Simulation summary

When La₆Ga₂NO in Fm-3m is calculated with r2SCAN meta-GGA (remark: without LO-TO splitting), the top zone-centre optical mode is 370 cm^-1.
We ran MACE-MPA-0 (machine-learned potential) on ScZrIn in I4mm (remark: doubtful: it relaxed to a cell whose proportions differ from the given one's by over 8%) and found that its c44 is 70.90 GPa, its ν_VRH is 0.283, its longitudinal wave speed c_L in a polycrystal is 4.638 km s⁻¹, its polycrystalline shear wave velocity is 2.551 km s⁻¹ and its Debye temperature (elastic) is 298.7 K.
We ran SevenNet-l3i5 (machine-learned potential) on MgZn3TeS2Se in Amm2 and found that its ΔH_f is -0.8 eV atom⁻¹.
When Be2Cd2ZnTe5 in R3m is calculated with DFT (PBEsol), the ΔH_f is -0.3 eV atom⁻¹.
We ran r2SCAN meta-GGA on CrWCl₅F in P1 (remark: not the ground state; doubtful: it includes the strain energy of another functional's geometry) and found that its CrWF₆–CrWCl₆ mixing energy (R-3 endmembers as reference) is -15.16 meV/atom.
When SrIn2P2 in R-3m is calculated with r2SCAN meta-GGA, the ΔH_f is -0.8 eV atom⁻¹.
When 2H-stannic sulfide ([0001]–[11-20] shear strain: +0.75%) is calculated with LMBJ, the theoretical minimum direct energy gap is 2.756 eV. In experiments on unstrained SnS2 (CdI2 type (C6), P-3m1), the smallest direct gap is 2.88 eV (direct transition, optical absorption).
We ran DFT (PBEsol) on MgAg2SiS4 in I-42m (remark: doubtful) and found that its directional harmonic mean hole mass ⟨1/m_h*⟩⁻¹ is 1.048 m_e.
We ran HSE06 hybrid DFT on WN (tungsten mononitride) in P6₃mc (remark: without LO-TO splitting) and found that its top zone-centre optical mode is 666 cm^-1.
We ran HSE12 on GeSi7C8 in F-43m and found that its theoretical minimum direct energy gap is 2.587 eV.
We ran optB88-vdW on Pd₂InF₈ in C2/m (-0.5% uniaxial deformation along [010]) and found that its near-Fermi-level density of states (DOS, window half-width ≈ 0.4 eV) is 0.241 states/eV per atom.
We ran r2SCAN meta-GGA on In₂GaAl₂Sb₅ in Imm2 and found that its density is 5.069 g cm⁻³, its average nearest-neighbor distance ⟨d_NN⟩ is 2.710 angstrom, its a-axis lattice constant is 4.464 angstrom, its b lattice parameter is 4.468 angstrom, its c lattice constant is 31.60 angstrom and its mean distance between the antimony site and the 4 closest atoms is 2.737 angstrom.
When zircon-type hafnium(IV) silicate (under biaxial strain of +2% in the (100) plane, other dimensions fixed) is calculated with DFT-LDA, the strain-induced change in total energy is 15.86 meV/atom and the avg. in-plane stress (+ = tension) is 11.78 GPa.
When Ti2MoAl3 in Cmmm is calculated with r2SCAN+SOC, the near-Fermi-level density of states (DOS, window half-width ≈ 0.2 eV) is 0.666 states/eV per atom.
We ran DFT (PBEsol) on ordered Cd₀.₈Zn₀.₂Te in I-4m2 (remark: without LO-TO splitting) and found that its top zone-centre optical mode is 175 cm^-1.
When Rb₂AgF₃ in Immm is calculated with r2SCAN meta-GGA (remark: without LO-TO splitting), the top zone-centre optical mode is 244 cm^-1.
When Hf₃Zn₂In in P4/mmm is calculated with MACE-MPA-0 (machine-learned potential), the ΔH_f is -0.2 eV atom⁻¹.
We ran PET-OMat-S (machine-learned potential) on Rb2TeS2 in Cmc21 and found that its ΔH_f is -0.8 eV atom⁻¹.
When Fe₈In in I4/mmm is calculated with DFT (PBEsol), the polycrystalline shear wave velocity is 3.036 km s⁻¹ and the Debye temperature (elastic) is 440.5 K.
When CdHg₂Zn₂S₅ in Imm2 is calculated with r2SCAN meta-GGA, the ΔH_f is -0.6 eV atom⁻¹.
We ran SG4 on CsK2Tl3I6 in Cm and found that its ΔH_f is -1.1 eV atom⁻¹.
When GaSe2 in P1 is calculated with HSE06 hybrid DFT, the theoretical E_gap is 1.4 eV.
We ran r2SCAN meta-GGA on HfSc3Ta4Ga4 in I4mm (-3% uniaxial strain along [100]) (remark: doubtful) and found that its strain-induced change in total energy is 15.09 meV/atom.
When GaAlB₂As₄ in Cm is calculated with DFT (PBEsol) (remark: doubtful), the ⟨ε_∞⟩ is 11.99 and the zero-frequency electronic refractive index (directional average) is 3.463.